Computed values

Calculations on Mg3NiO4 (Pm-3m) (temperature: 600, mass of: Ni, mass: 24.3) with Boltzmann equation in r2SCAN+U, with Ni's mass set to 24.3 yield a r2SCAN+U BTE mode-averaged phonon linewidth normalized by frequency at 600 K with mass substitution on one element of 1.83 %, an off-diagonal fraction of the phonon thermal conductivity at 600 K in an r2SCAN+U BTE calculation with the mass of one atomic species changed of 5.01 %, a four-phonon scattering fraction for heat-carrying phonons at 600 K (BTE, r2SCAN+U, one element's mass changed) of 17.1 % and a mean free path above which phonons carry half of the heat at 600 K (Boltzmann transport equation, r²SCAN+U, altered mass for one element) of 26.2 nm.